Simulation summary

According to r²SCAN, a Ga atom (bonded to 4 O; to 6 O without the defect; 2.07 Å from the defect) at an O vacancy (charge +2; the missing O was bonded to 2 In and 1 Ga; nearest metals Ga at 2.1 Å, In at 2.5 Å, In at 2.7 Å, In at 3.1 Å and In at 3.2 Å) in amorphous indium-gallium oxide (3:1 In:Ga) (remark: not checked against measurements; a learned potential made the glass; without the cell's charged background, about 0.2 eV higher per unit of positive charge; with the core hole its sign may differ) has an initial-state chemical shift of the Ga 1s binding energy from its mean in the defect-free film of 0.11 eV and an initial-state Ga 1s core-level binding energy shift relative to the same atom in the defect-free structure of 0.09 eV.

According to RPBE on rescaled r2SCAN geometries, a freestanding NW (wire axis ∥ [110], D = 0.99 nm) of cubic AlOs (Pm-3m) (24 atoms per unit cell, composition Al₁₂Os₁₂) (remark: not checked against measurements; partly reconstructed from the ideal cut) has an E − E_bulk per atom at 0 K of 0.801 eV atom⁻¹ and an effective surface energy γ_eff at 0 K (excess energy per nominal area) of 2.29 J/m².